Compound, Theory, Remark, Schottky barrier to the conduction band [eV], Schottky barrier to the valence band [eV]
AuIn2 on 6H-SiC(0001), r2SCAN with HSE06 band edges, this method failed its lab check, 1.15, 1.76